Q: What does r²SCAN+rVV10 give for the Ta4N5(100)/CaB2O4(101) interface (remark: this method failed a lab check: work of separation)?
A: The W_sep is 1.22 J m-2.

Task: estimate the r²SCAN+rVV10 result for Li(110) on NiSi(111) (MnP structure) (remark: this method failed its lab check).
Answer: W_sep 2.32 J m-2, work of adhesion Wad (at most 2γ_metal) 1.10 J m-2 and wetting angle θ 0 °

Task: estimate the r²SCAN+rVV10 result for F-43m InSb(110) on P-4m2 CdZnTe2(100) [zincblende (110)].
Answer: W_sep 0.93 J m-2, shortest cross-interface distance d_min 2.60 angstrom and interface dipole potential step -0.18 eV

Q: What does r²SCAN+rVV10 give for C2/c Ta2O5(100) on R-3c AlF3(0001)?
A: The W_sep is 1.41 J m-2, the shortest film–substrate distance is 1.76 angstrom and the interface dipole barrier is -1.94 eV.

Q: What does r²SCAN+rVV10 give for the TiRu(100)/RbN3(001) interface (remark: this method failed a lab check: work of separation)?
A: The W_sep is 2.14 J m-2.

Task: estimate the r²SCAN+rVV10 result for the tetragonal PbTiO3(210)/PtGeSe(010) interface.
Answer: W_sep 0.80 J m-2, shortest film–substrate distance 2.15 angstrom and interface dipole barrier -0.39 eV

Q: What does r²SCAN+rVV10 give for the TbAs(100)/GaP(110) interface (remark: this method failed a lab check: work of separation)?
A: The W_sep is 0.62 J m-2.

Task: estimate the r²SCAN+rVV10 result for the Nb3B2(100)/Mo2C(111) interface.
Answer: W_sep 4.56 J m-2, shortest film–substrate distance 2.08 angstrom and contact potential difference -0.02 eV

Task: estimate the r²SCAN+rVV10 result for the AlGaAs2(112) [zincblende (110)]/Ga2AsP(112) [zincblende (110)] interface, fit 3.
Answer: W_sep 1.88 J m-2, shortest cross-interface distance d_min 2.37 angstrom and interface dipole potential step -0.06 eV

Q: What does r²SCAN+rVV10 give for Mo(110) bonded to B-terminated ScB2(0001)?
A: The W_sep is 6.22 J m-2, the work of adhesion Wad (at most 2γ_metal) is 6.22 J m-2, the wetting angle θ is 32 ° and the interface spacing is 1.80 angstrom.

Q: What does r²SCAN+rVV10 give for the ScB2(10-11)/RbDyO2(0001) interface (remark: this method failed a lab check: work of separation)?
A: The W_sep is 0.32 J m-2.

Q: What does r²SCAN+rVV10 give for Re(0001) on HfSiO4(101) (zircon structure) (remark: this method failed a lab check: a work of adhesion's change between two substrates)?
A: The W_sep is 1.29 J m-2, the work of adhesion Wad (at most 2γ_metal) is 1.29 J m-2 and the wetting angle θ is 127 °.

Task: estimate the r²SCAN+rVV10 result for Pnma Sb2S3(100) on Ia-3 Gd2O3(110).
Answer: W_sep 0.62 J m-2, shortest film–substrate distance 2.01 angstrom and interface dipole barrier 1.54 eV

Q: What does r²SCAN+rVV10 give for the Ag2F(10-10)/Zr2Si(001) interface?
A: The W_sep is 3.69 J m-2, the shortest film–substrate distance is 2.15 angstrom and the contact potential difference is 0.97 eV.

Task: estimate the r²SCAN+rVV10 result for RuAl(110) on LiF(001) (rock salt structure) (remark: this method failed a lab check: a work of adhesion's change between two substrates).
Answer: W_sep 0.35 J m-2, work of adhesion Wad (at most 2γ_metal) 0.35 J m-2 and wetting angle θ 150 °

Q: What does r²SCAN+rVV10 give for the CuSe2(101)/cubic GeTe(100) interface (remark: this method failed a lab check: work of separation)?
A: The W_sep is 0.58 J m-2.

Task: estimate the r²SCAN+rVV10 result for the PtSn(10-11)/Ag3PSe4(010) interface (remark: this method failed a lab check: work of separation).
Answer: W_sep 1.22 J m-2

Task: estimate the r²SCAN+rVV10 result for Pnnm PtGe2(110) on P-3m1 TiSe2(0001).
Answer: W_sep 0.53 J m-2, shortest film–substrate distance 2.50 angstrom and contact potential difference -0.92 eV

Q: What does r²SCAN+rVV10 give for Fm-3m NbN(100) on R32 Ni3S2(10-11)?
A: The W_sep is 1.58 J m-2, the shortest film–substrate distance is 1.88 angstrom and the contact potential difference is -1.71 eV.

Task: estimate the r²SCAN+rVV10 result for the PtTe2(0001)/TiC(100) interface.
Answer: W_sep 0.61 J m-2, shortest film–substrate distance 2.30 angstrom and contact potential difference -0.14 eV

Task: estimate the r²SCAN+rVV10 result for P2/c ScTaO4(010) on P-1 Ca2V2O7(100).
Answer: W_sep 1.14 J m-2, shortest film–substrate distance 2.17 angstrom and interface dipole barrier 0.21 eV

Task: estimate the r²SCAN+rVV10 result for the Ba3As14(010)/InGaAs2(112) [zincblende (110)] interface.
Answer: W_sep 0.57 J m-2, shortest film–substrate distance 2.57 angstrom and interface dipole barrier -0.44 eV

Q: What does r²SCAN+rVV10 give for Rh(001) bonded to NaCl(001) (remark: this method failed a lab check: a work of adhesion's change between two substrates)?
A: The W_sep is 0.63 J m-2, the work of adhesion Wad (at most 2γ_metal) is 0.63 J m-2 and the wetting angle θ is 143 °.

Q: What does r²SCAN+rVV10 give for Co(0001) bonded to Li2O(110) (remark: this method failed a lab check: a work of adhesion's change between two substrates)?
A: The W_sep is 1.21 J m-2, the work of adhesion Wad (at most 2γ_metal) is 1.21 J m-2 and the wetting angle θ is 122 °.